{"formula": "Hf₇Ti₂O₉", "sg": "P6̄2m, #189", "xc": "r2SCAN+U", "remark": "the magnetic order is undecided", "maximum magnetic moment on an individual atom [μB]": 0.22, "saturation magnetic polarisation J_s [T]": 0.00, "spin polarization ratio at the Fermi energy (absolute value) [%]": 0.00, "lowest energy among non-FM spin configurations, referenced to FM [meV per magnetic atom]": -1}
{"formula": "iron diboride (FeB₂)", "sg": "Pmmn, #59", "xc": "DFT (r2SCAN)", "maximum magnetic moment on an individual atom [μB]": 0.46, "saturation magnetic polarisation J_s [T]": 0.00, "spin polarization ratio at the Fermi energy (absolute value) [%]": 0.00, "lowest energy among non-FM spin configurations, referenced to FM [meV per magnetic atom]": -14}
{"formula": "K₂NpO₄", "sg": "I4/mmm, #139", "xc": "r2SCAN+U", "maximum magnetic moment on an individual atom [μB]": 0.95, "saturation magnetic polarisation J_s [T]": 0.00, "lowest energy among non-FM spin configurations, referenced to FM [meV per magnetic atom]": -15}
{"formula": "DyFeB₄", "sg": "Pbam, #55", "xc": "DFT (r2SCAN)", "remark": "4f moments left out; the magnetic order is undecided", "maximum magnetic moment on an individual atom [μB]": 1.59, "saturation magnetic polarisation J_s [T]": 0.00, "spin polarization ratio at the Fermi energy (absolute value) [%]": 0.00, "lowest energy among non-FM spin configurations, referenced to FM [meV per magnetic atom]": 0.0}